DFT results

When oxygen-site phosphorus in rhombohedral FrSbO3 [R-3] (1-in-18 replacement) is calculated with PBEsol, the net spin moment of the cell is 1 μB and the largest spin moment on one atom is 0.565 μB. We ran LDA on a neutral sodium vacancy in monoclinic NaC2O2 [P21/c] (40-atom host supercell) and found that its computed widest gap near the Fermi level is 2.382 eV and its computed gap between filled and empty levels is 0.000 eV.